First-principles data

PBEsol gives trigonal Hf$_2$NbC$_3$ (P$\bar{3}$m1) a lowest zone-centre optic mode frequency (negative when imaginary) of 121.7 cm^-1.